- sulfur impurity at the (10-12)[1-210] symmetric tilt boundary in hexagonal close-packed ruthenium, substituting on the most open Ru site, one solute atom per 0.69 nm²: r2SCAN meta-GGA (remark: this method missed its lab check) E_seg vs. substitutional solute in bulk Ru (E_seg < 0: segregation favored) -0.45 eV